First-principles data

Within a collision-limit estimate on ωB97M(2)//PBE0-D3(BJ) with Lindemann falloff, the gas-phase reaction Al(CH3CH(CH2)CH3)2(dmap) → Al(CH3NCH2CH(CH3)O)(CH3CH(CH2)CH3)2 + CH3 (dmap: 1-dimethylamino-2-propoxide) (remark: not checked against measurements) is found to have a log k upper limit (base 10, k in s⁻¹) at 300 °C and 100 Pa N2 of -10.5.